DFT results

1. SrLaCu<sub>2</sub>In<sub>12</sub> (I4/mmm): r2SCAN meta-GGA enthalpy of formation -0.26 eV atom⁻¹
2. BaSr<sub>2</sub>Zn<sub>4</sub> (Immm): DFT-LDA (remark: doubtful: it includes the strain energy of another functional's geometry) enthalpy of formation -0.04 eV atom⁻¹
3. BaMnAs (P4/nmm): r2SCAN+D3(BJ) (remark: doubtful: it includes the strain energy of another functional's geometry) enthalpy of formation -0.65 eV atom⁻¹
4. Mg<sub>2</sub>Mn<sub>2</sub>S<sub>3</sub>Se (C2/m): GGA-PBEsol enthalpy of formation -0.93 eV atom⁻¹
5. MgY<sub>2</sub>Pd<sub>3</sub> (P4/mmm): DFT-LDA enthalpy of formation -0.82 eV atom⁻¹
6. TaNb<sub>2</sub>WCo<sub>8</sub> (P3m1): AM05 (remark: doubtful: it includes the strain energy of another functional's geometry) enthalpy of formation -0.16 eV atom⁻¹
7. Ti<sub>12</sub>Cu<sub>3</sub>Ni (I4/mmm): DFT-LDA (remark: doubtful: it includes the strain energy of another functional's geometry) enthalpy of formation -0.08 eV atom⁻¹
8. NaVF<sub>3</sub> (Imma): r2SCAN meta-GGA enthalpy of formation -2.98 eV atom⁻¹
9. YRu<sub>3</sub>AlSn (P6<sub>3</sub>/mmc): r2SCAN meta-GGA enthalpy of formation -0.25 eV atom⁻¹
10. BaNa<sub>2</sub>GeSSe<sub>3</sub> (P1): GGA-PBEsol enthalpy of formation -1.13 eV atom⁻¹
11. ScMo2B6 (P6/mmm): GGA-PBEsol enthalpy of formation -0.62 eV atom⁻¹
12. W<sub>3</sub>As<sub>4</sub> (I4/mmm): GGA-PBEsol enthalpy of formation 0.10 eV atom⁻¹
13. Sc<sub>2</sub>SnSb (Cmcm): OFR2 enthalpy of formation -0.85 eV atom⁻¹
14. CaGe2 (P42/mnm): WC (remark: doubtful: it includes the strain energy of another functional's geometry) enthalpy of formation 0.11 eV atom⁻¹
15. NbRuCoGa (F-43m): MS-PBEl enthalpy of formation -0.45 eV atom⁻¹
16. GaSH (Amm2): RPA@r2SCAN enthalpy of formation -0.32 eV atom⁻¹
17. Au<sub>3</sub>Cu<sub>4</sub>In<sub>2</sub> (C2/m): HSE06 hybrid DFT enthalpy of formation -0.12 eV atom⁻¹
18. Cu3AsS3Se (Cm): MACE-MPA-0 (machine-learned potential) enthalpy of formation -0.19 eV atom⁻¹
19. AlIn<sub>3</sub>Ga<sub>4</sub>As<sub>6</sub>Sb<sub>2</sub> (Pm): PET-OMAD-S (machine-learned potential) enthalpy of formation -0.21 eV atom⁻¹
20. Hf<sub>3</sub>TiS<sub>6</sub>Se<sub>2</sub> (C2/m): r2SCAN+rVV10 enthalpy of formation -1.71 eV atom⁻¹
21. Al<sub>4</sub>MnCu (P4/mmm): HSE06 hybrid DFT (remark: doubtful: it includes the strain energy of another functional's geometry) enthalpy of formation 0.06 eV atom⁻¹
22. Mo<sub>5</sub>Fe<sub>3</sub> (Cmmm): r2SCAN meta-GGA (remark: doubtful: it includes the strain energy of another functional's geometry) enthalpy of formation 0.20 eV atom⁻¹
23. Hf2RhNi3Al2 (P3m1): r2SCAN meta-GGA enthalpy of formation -0.73 eV atom⁻¹
24. TlAsH4 (C2): RPA@r2SCAN (remark: doubtful: it includes the strain energy of another functional's geometry) enthalpy of formation 0.35 eV atom⁻¹
25. Li<sub>3</sub>Sn (Fm-3m): PET-MAD-S 1.6 (machine-learned potential) enthalpy of formation -0.42 eV atom⁻¹
26. Ta<sub>6</sub>MoW<sub>4</sub>Rh (Imm2): GGA-PBEsol enthalpy of formation -0.19 eV atom⁻¹
27. La<sub>2</sub>Ag<sub>4</sub>Al<sub>3</sub>Si (P-4m2): OFR2 (remark: doubtful: it includes the strain energy of another functional's geometry) enthalpy of formation -0.36 eV atom⁻¹
28. HfC12 (Fm-3m): GGA-PBEsol enthalpy of formation 2.14 eV atom⁻¹
29. TaNb3Ni2Si4 (Cm): r2SCAN meta-GGA enthalpy of formation -0.75 eV atom⁻¹
30. RbGeBiI6 (P312): GGA-PBEsol enthalpy of formation -0.84 eV atom⁻¹
31. C<sub>18</sub>H<sub>10</sub>F<sub>2</sub>N<sub>2</sub>Te<sub>4</sub> (P-1): r2SCAN+D3(BJ) enthalpy of formation -0.04 eV atom⁻¹
32. Nb<sub>3</sub>MoRu<sub>2</sub> (P4/mmm): BEEF-vdW enthalpy of formation -0.23 eV atom⁻¹